reaction N2H4* → 2 NH2* on Ru(0001) precovered with 1.3 chd per nm², 1.59 nm² cell, chd: 1,3-cyclohexadiene by RPBE//rev-vdW-DF2 (remark: the search may have missed a lower arrangement of the layer; the clean surface's cell may differ in width) => difference in gas-referenced transition-state energy between the covered and clean surfaces (covered − clean) 0.41 eV
titanium-doped Hf0.25Zr0.75O2, monoclinic P21/c polymorph, 6.25% cation-site doping, unstressed, disorder represented by a single Zr23Hf7Ti2O64 quasirandom cell by r²SCAN+rVV10 => crystal density 6.715 g/cm3, effective frequency of the polar lattice vibrations 341 cm⁻¹
hexagonal gallium nitride, iridium in an interstitial position, charge +3, atom: N with 4 Ga at 2.00 to 2.07 Å and 1 Ir at 2.22 Å, 2.2 Å from the defect by r²SCAN => ground-state q_Bader(N) -1.50 e, Δq_Bader(N) relative to the pristine bulk 0.11 e
carbon [Fd-3m], substitutional lithium, charge -2, spin 1/2, about C3v symmetry, nucleus: C with 4 C at 1.49 to 1.55 Å, 1.49 Å from the atom with the most spin, mean of 3 alike by DD-PBE0 on HSE06 geometries => ¹³C Fermi contact term a -12.8 MHz, anisotropic ¹³C HFC A_aniso (A∥ = A_iso + 2A_aniso) 1.35 MHz, site spin magnetisation (Voronoi-cell integration) 0.000 electrons
amorphous In-Ga-Zn oxide (In:Ga:Zn = 1:4:1), O atom (bonded to 3 Ga and 1 Zn; to 2 Ga and 1 Zn without the defect; 3.65 Å from the defect) at an O vacancy holding two H (charge +2; as one H on metal and a hydroxyl; the missing O was bonded to 3 Ga; nearest metals Ga at 1.5 Å, Zn at 2.9 Å, Ga at 3.0 Å, Ga at 3.0 Å and Ga at 3.0 Å) by LAK on r²SCAN geometries (remark: such values missed their lab check; a learned potential made the glass; includes a lasting rearrangement of the glass) => C_Q(¹⁷O) 3.71 MHz
m-zirconia, substitutional yttrium impurity at the zirconium site paired with a substitutional chlorine impurity at the oxygen site, charge -1, spin 1/2, on the O site with 3 Zr at a mean 2.09 Å, about C1 symmetry, nucleus: Zr with 7 O at 2.06 to 2.29 Å, 5.56 Å from the atom with the most spin by HSE (remark: hardly checked against measurements for such a metal; much of the isotropic part may be the PAW potential's error; the isotropic part is numerically unsure by about 3 MHz; the orbital term is left out, and may be large; the isotropic part lacks core polarization) => A(⁹¹Zr) principal value (smallest in magnitude) -4.93 MHz, A(⁹¹Zr) principal value (middle in magnitude) -5.70 MHz, ⁹¹Zr principal hyperfine coupling constant of largest magnitude -6.03 MHz
reaction Ni(CH2CHCH2)2* → Ni(CH2CHCH2)(CH2CCH2)* + H* on Si-terminated NiSi2(111) precovered with 5.2 CH2CHCH2 per nm², simulation cell of 1.15 nm² in the surface plane by optB88-vdW//rev-vdW-DF2 (remark: the same calculation in rev-vdW-DF2 missed its lab check on clean surfaces' barriers; the layer has a lower arrangement that the search missed; the surface itself rearranges; the search may have missed a lower arrangement of the layer) => energy of the activated complex relative to the reactant in the gas phase 1.92 eV
wurtzite aluminum nitride, vacant nitrogen site paired with a substitutional boron impurity at the aluminum site, charge +2, spin 1/2, about Cs symmetry, nucleus: N with 4 Al at 1.85 to 1.92 Å, 1.85 Å from the atom with the most spin, mean of 2 alike by HSE => atomic p spin population ρp (PAW sphere) 0.018 electrons
rhombohedral barium titanate, nickel in an interstitial position by DD-RSH-CAM (remark: a lower state may be missing; less sure for a partly filled d or f shell; this method missed its lab check) => (+/0) defect level above the top of the valence band 3.99 eV, (+/0) defect level below the bottom of the conduction band 1.20 eV
GeSe2 glass, one CO molecule, at the bottleneck in one periodic cell, closest contact 2.56 Å between C of the gas and Se of the glass, opening centred 2.44 Å from the nearest atom of the undisturbed structure by transition-state theory on r²SCAN+rVV10 (remark: not checked against measurements; a learned potential made the glass; a lower path may be missing; uncertain by an order of magnitude or more; a real film may be far more permeable) => decadic logarithm of the gas permeability coefficient in mol·m⁻¹·s⁻¹·Pa⁻¹ for that cell at infinite dilution and 25 °C -29.8, decadic logarithm of the gas permeability coefficient in mol·m⁻¹·s⁻¹·Pa⁻¹ for that cell at infinite dilution and 200 °C -24.5, decadic logarithm of the gas permeability coefficient in mol·m⁻¹·s⁻¹·Pa⁻¹ for that cell at infinite dilution and 400 °C -21.8
α-cristobalite SiO2(101) with 4.9 single silanols per nm², band of the bend of OH bonded to Si (mixed with the motion of the slab's own bonds; the lower in wavenumber of 2 such; one mode per cell) at the reacting site after the step O-SiMe3* + ZnEt2 → O-ZnEt* + SiMe3Et (earlier: SiMe3(NMe2) binds at O-H and loses NMe2 as HNMe2), 1.6 nm² cell by r²SCAN+rVV10 (remark: such values missed their lab check in r2SCAN+rVV10; the product may have lower forms; less sure, as it couples to atoms that were held) => harm. freq. 848 cm⁻¹
α-AlF3(01-12) with one added AlF3 unit, ligand transfer F* + Zn(CH3)2 → CH3* + ZnF(CH3), which hands CH3 to the added Al atom (originally bonded to 5 F), 1.92 nm² cell by transition-state theory on ωB97M-V//r²SCAN+rVV10 (remark: r2SCAN+rVV10 missed its lab check on barriers; the products lie above the transition state) => log10 of the rate per empty site in s⁻¹ for gas-phase reactant at 1 Torr crossing the barrier at 150 °C -4.1, log10 of the rate per empty site in s⁻¹ for gas-phase reactant at 1 Torr crossing the barrier at 250 °C -3.0, log10 of the rate per empty site in s⁻¹ for gas-phase reactant at 1 Torr crossing the barrier at 350 °C -2.2, log10 of the surface reaction rate constant in s⁻¹ at 150 °C, from the adsorbed state -2.5, log10 of the surface reaction rate constant in s⁻¹ at 250 °C, from the adsorbed state 0.6, log10 of the surface reaction rate constant in s⁻¹ at 350 °C, from the adsorbed state 2.8
[Ti(HPO4)2(OH)2(H2O)]²⁻ dissolved in water, distorted octahedral, singlet, ligand bound by 3 phosphoryl O, protonated at phosphoryl O ×2; ligand, in any protonation state: phosphate by ωB97M-V/SMD//B3LYP-D4 with no outer waters => lowest Ti–O_P Wiberg bond index 0.43, WBI_max(Ti–O_P), ligand phosphoryl O 0.72, Wiberg bond index (WBI) between Ti and the hydroxo ligand 1.00, titanium–water Wiberg bond order (WBO) 0.20
Si,C-codoped wurtzite Al0.67Sc0.33N with 2.08% of the cation sites occupied by Si and 2.08% of the anion sites by C, σ = 0, Al31Sc16SiCN47 SQS (one configuration), lowest path found for P reversal of 48 f.u., no constraint on the path by HSE06 on r²SCAN+rVV10 geometries => computed energy gap (at the transition state) 3.82 eV
Ga dangling bond (backed by three N) with added NH2 near the interface of Al2O3 on Al0.25Ga0.75N(0001), distance from interface 1 0.8 Å, within Al0.25Ga0.75N, (0001) Ga-face in contact with Al2O3 by HISS (remark: one site in one model; the site was built around H, so may be tight; a lower structure may be missing; the passivant also bonds to other atoms; its depth differs with its charge; not checked against measurements) => NH2-radical binding energy (bound if >0), q = 0 before and after binding 3.29 eV, binding energy of NH2 (positive for bound) referenced to the free NH2 radical, EF at the valence-band maximum of Al0.25Ga0.75N 1.98 eV, ΔEb (positive if bound) vs. free •NH2, EF = (E_VBM + E_CBM)/2 of Al0.25Ga0.75N 2.10 eV, NH2 removal energy to a free NH2 radical with EF at the Al0.25Ga0.75N conduction-band minimum 2.68 eV
amorphous In-Ga-Zn oxide (In:Ga:Zn = 1:3:6), O atom (neighbours Zn at 1.88 Å (which has 3 O), Ga at 1.94 Å (4 O), Zn at 2.04 Å (4 O), Zn at 2.22 Å (4 O); 2.75 Å from the defect) at an O vacancy (charge +2; the missing O was bonded to 4 Zn; nearest metals Zn at 2.1 Å, Zn at 2.6 Å, Zn at 2.8 Å, Zn at 2.9 Å and Ga at 3.5 Å) by LAK on r²SCAN geometries (remark: such values missed their lab check; a learned potential made the glass) => C_Q(¹⁷O) 1.82 MHz, EFG tensor asymmetry 0.81
rutile titanium dioxide [P4_2/mnm], substitutional osmium impurity at the titanium site, in the q = +4 charge state by r²SCAN => average net Bader charge of 4 oxygen atoms at a distance of 1.8 Å from the defect centre -0.95 e, average net Bader charge of 2 oxygen atoms at a distance of 1.9 Å from the defect centre -1.01 e, average net Bader charge of 2 titanium atoms at a distance of 3.1 Å from the defect centre 2.31 e, average net Bader charge of 7 oxygen atoms at a distance of 3.5 Å from the defect centre -1.15 e, Q_Ti (Bader, single atom at r = 3.7 Å from the defect centre) 2.34 e, average net Bader charge of 2 oxygen atoms at a distance of 4.6 Å from the defect centre -1.13 e
diffusion of the pair of substitutional P and a vacancy on Si sites along the (011) twin boundary in C54 TiSi2, a < b < c by GGA-PBEsol (remark: not checked against measurements) => diffusion barrier along [100] 0.97 eV, diffusion barrier along [01-1] 0.97 eV, migration barrier along the easiest direction, referenced to bulk 0.30 eV, migration barrier in the easiest direction minus the bulk's, plus the segregation energy -0.14 eV
Si dangling bond with one Ge, one O and one Si neighbour near the interface of HfO2/SiO2 on (001)-oriented Si0.75Ge0.25 strained to Si, 0.6 Å into the Si0.75Ge0.25 from interface 1, the upper (001) face of Si0.75Ge0.25 against SiO2, total charge -1, reaction: Si-H → bare Si + H in a nearby bond by HISS (remark: one path at one site in one model; the bonds that change differ from those named; the same calculation in HSE06 missed its lab check) => reverse reaction barrier 0.61 eV
MgZn7Se8 [F-43m], Ru on Mg's site, an ordered alloy by DD-RSH-CAM => highest stable charge q 2 e, lowest stable defect charge state -1 e
dihafnium silicide [I4/mcm], anti-site disordering, degree of long-range order η = 0.74, 1 for perfect order, 0 for a random alloy by GGA-PBEsol => RMS atomic displacement from lattice sites 0.29 angstrom, peak principal strain w.r.t. the perfect crystal of equal volume, any cell, error up to 2 percentage points 1.4 %
diamond-cubic germanium, germanium vacancy paired with substitutional bismuth, at the measured lattice, charge -2, spin 1/2, about Cs symmetry, nucleus: Ge with 4 Ge at 2.45 to 2.48 Å, 4.26 Å from the atom with the most spin, mean of 2 alike by HSE (remark: probably depends on the cell's size; sensitive to the k-mesh; the isotropic part lacks core polarization) => principal HFCC A(⁷³Ge), smallest in magnitude -4.85 MHz, ⁷³Ge hyperfine principal value A2 (ordered by magnitude) -5.09 MHz, largest-magnitude principal value of the ⁷³Ge hyperfine tensor -11.0 MHz
Si2H6(ads) on Si-terminated t-MoSi2(112) (I precoverage = 5.6 nm⁻²), simulation cell of 1.24 nm² in the surface plane by rev-vdW-DF2 (remark: the surface itself rearranges; the search may have missed a lower arrangement of the layer) => adsorbate net charge from Bader charge analysis -0.03 e, adsorption-induced work function shift Δφ 0.02 eV, maximum harmonic vibrational wavenumber of the adsorbate 2163 cm⁻¹
adsorbed Al monomer on Pt(111) stretched biaxially by 1.5% by RPBE (remark: not checked against measurements) => lowest hopping diffusion barrier 0.231 eV
product complex for the gas-phase ligand-exchange reaction Mo(C2H5)Cl3 + Zn(C2H5)2 → Mo(C2H5)2Cl2 + Zn(C2H5)Cl, triplet state by ωB97X-D3(BJ) => r(Mo–Cl) of the scissile bond 2.55 angstrom, Mo-Cl Mayer bond order (bond broken by the reaction) 0.51, r(Zn–C) of the scissile bond 4.87 angstrom, Zn-C Mayer bond order (bond broken by the reaction) 0.00, molybdenum–carbon distance for the bond that the reaction forms 2.09 angstrom, Mayer bond order of the new Mo–C bond made by the reaction 0.99
hexagonal lanthanum oxide [P-3m1], substitutional zirconium impurity at the lanthanum site paired with a substitutional nitrogen impurity at the oxygen site, charge +3, at a 4-fold site of O, C1 symmetry, local vibrational mode: the only one found about its light atoms, mainly a stretch of O-N by HSE06 at r²SCAN's lattice (remark: its lab check passed, but had no case like this) => harm. freq. 1141 cm⁻¹
Ta substituting for Al at the coincidence interface of RuAl(110) with O-terminated α-quartz SiO2(0001), one solute atom per 1.26 nm², matched at 10:6 surface cells, rotated by 0°, SiO2 strained by 1.1% and -1% by r²SCAN (remark: this method missed its lab check; an idealized interface, with no sites tried inside the SiO2; the partner has distorted; may not be fully relaxed; the host has moments that may be an artifact; the interface was relaxed in a higher electronic state; the conductor would break within itself first; the fracture surfaces are metastable; the bare oxygen-rich face may have a lower form) => Rice-Wang ΔW_sep per solute, solute retained on the cleaved RuAl surface (< 0 embrittling) 0.07 eV, solute-induced change in the work of separation per unit area, with the solute left on the RuAl fracture surface 0.01 J/m²
NH2O⁻ attack on a Si(OSiH3)2(OH)-OSiH3 cluster representing SiO2 with Si–O bond rupture in aqueous medium, 3 additional explicit water molecules, 1 M etchant, associative pathway, not the lowest path found by ωB97M-V/C-PCM//B3LYP-D4 (remark: this method missed its lab check) => Gibbs free energy of activation ΔG‡ at 25 °C for the greatest climb from the reactants or any previously reached minimum 89.1 kJ mol⁻¹
hydroxylated monoclinic HfO2(-111), with 2.3 terminal OH and 2.3 bridging OH per nm², Hf atom (in C8H19HfO3; bonded to 3 O, and to 2 O of the surface) of the adsorbed product of the step O-Hf(OtBu)3* + H2O → O-Hf(OH)(OtBu)2* + tBuOH (earlier: Hf(OtBu)4 binds at O-H and loses OtBu as tBuOH), coverage 0.76 per nm² by r²SCAN on r²SCAN+rVV10 geometries (remark: the product may have lower forms) => ground-state partial charge on Hf from Bader analysis 2.55 e, net Bader charge of the core-ionized hafnium atom, core-hole charge included 2.69 e, increase in the adsorbate's Bader electron population with the core hole (an overestimate of the charge transfer) 0.41
BAs (F-43m) with 6.25% of the B atoms replaced by Si (2.3×10²¹ cm⁻³), periodic charge-neutral doping, pristine r2SCAN lattice constants, SOC not included by TASK on r²SCAN geometries (remark: not checked against measurements) => doping-induced valence band edge shift (aligned at the host cores) -0.089 eV, spectral weight PKm(k) of the valence band edge state 99 %, Si character of the VBM 2.4 %, host-core-aligned shift of the conduction band minimum (CBM) with doping -0.219 eV, CBM spectral weight 99 %, Si-projected weight of the conduction-band edge 6.4 %
initially bare α-MoO3(010), after replacing 3.1 O per nm² by S, lateral cell area of 1.29 nm² by r²SCAN+rVV10 (remark: the slab may be too thin) => highest occupied state of the slab's upper half relative to the vacuum level -7.80 eV, LUMO level of the upper half of the slab relative to vacuum -5.89 eV
the reaction Co(iPr-dad)2* → Co(CH3CH(CH3)NCHCNCH(CH3)CH3)(iPr-dad)* + H* on Si-terminated CoSi2(111) precovered with 2.0 N(CH3)2 per nm², 1.49 nm² cell, iPr-dad: 1,4-diisopropyl-1,4-diazabutadiene by harmonic transition-state theory on rev-vdW-DF2 (remark: this method missed its lab check on clean surfaces' barriers; the barrier may be too high, as the path starts above the reactants' lowest state; may be too fast, as any rise to the separated fragments isn't counted) => decadic logarithm of the forward rate coefficient in s⁻¹ at 200 °C 5.0, decadic logarithm of the forward rate coefficient in s⁻¹ at 300 °C 6.2, decadic logarithm of the forward rate coefficient in s⁻¹ at 400 °C 7.1